{"formula": "InGaZnO4 in a low-density amorphous state at 5.24 g/cm³", "case": "In atom (bonded to 6 O at 2.07 to 2.65 Å), quenched, defect-free, sample ID 6", "xc": "r²SCAN with semicore states", "remark": "such values missed their lab check, which had only other elements; a learned potential made the glass", "C_Q(¹¹⁵In) [MHz]": 320}
{"formula": "amorphous indium-gallium oxide (3:1 In:Ga)", "case": "In atom (bonded to 5 O; 3.79 Å from the defect) at interstitial H (charge +1; as a hydroxyl; nearest metals Ga at 2.4 Å, In at 2.5 Å, Ga at 2.5 Å, In at 2.6 Å and In at 3.3 Å)", "xc": "r2SCAN", "remark": "such values missed their lab check, which had only other elements; a learned potential made the glass", "C_Q(¹¹⁵In) [MHz]": -151, "quadrupole asymmetry parameter η": 0.62}